First-principles data

Within DFT-r2SCAN, cesium cadmium fluoride (CsCdF3) (space group P63/mmc) is found to have a theoretical bandgap of 4.9 eV.
Zn6Ge3Se5S7 (space group P1) was studied in DFT-HSE06, where its theoretical bandgap equals 2.5 eV.
Within DFT-r2SCAN, platinum zinc thallium sulfide (PtZn4Tl6S4) (space group P3m1) is found to have a net magnetization of 0.0 Bohr magnetons per atom.
Li2PdPt intermetallic (space group I4/mmm) was studied in r2SCAN+rVV10, where its density ρ equals 9.80 g/cm3, its E_hull (compound itself excluded from the hull) equals 74 meV/atom, its energy of cohesion equals 3.86 eV per atom and its N(EF) equals 0.28 per eV per atom.
tantalum beryllium boride (TaBe3B) (space group Pm-3m) was studied in DFT-r2SCAN, where its density ρ equals 7.39 g/cm3 and its N(EF) equals 0.376 per eV per atom.
Within r2SCAN+rVV10, LiCuSb2S4 (space group P21/m) is found to have an average volume per atom of 21 Å³/atom.
Within DFT-r2SCAN, cesium bismuth rhenium oxide (Cs2BiReO6) (space group P-1) is found to have a net magnetization of 0.0 Bohr magnetons per atom.
Within DFT-r2SCAN, sodium lead tin fluoride (Na2PbSnF6) (space group R3) is found to have an electronic dielectric constant of 2.72, a minimum optical phonon frequency at q = 0 of 78 1/cm, a highest zone-centre phonon wavenumber with the longitudinal-optical (LO) correction of 433 1/cm and an average frequency of the IR-active modes of 137 1/cm.